Calculated properties

We ran CAM-B3LYP on Cs2Pb2I2Cl3Br (Amm2) (remark: without LO-TO splitting) and found that its highest Γ-point phonon frequency is 213 1/cm. When tetragonal InHCl (#139) (at 4 GPa) is calculated with HISS (remark: without LO-TO splitting), the highest Γ-point phonon frequency is 4404 1/cm. When orthorhombic W5Pt (#65) is calculated with PET-OMat-S (machine-learned potential) (remark: without LO-TO splitting), the highest Γ-point phonon frequency is 187 1/cm. When SrPdCl6 (R-3) is calculated with PET-MAD-S 1.6+D3(BJ) (machine-learned potential) (remark: without LO-TO splitting), the highest Γ-point phonon frequency is 337 1/cm.